Computed values

Formula & Space group & Case & Functional & D(E) averaged from about 0.2 eV below to about 0.2 eV above E$_F$ [states/eV per atom] & Spin polarization P close to the Fermi level [%] & max. atomic spin moment m$_s$ [Bohr magnetons] \\
\hline
VCu$_6$In & P4/mmm, tetragonal & at the lattice parameters of VPd$_6$In & r²SCAN & 0.399 & -14.33 & 2.268 \\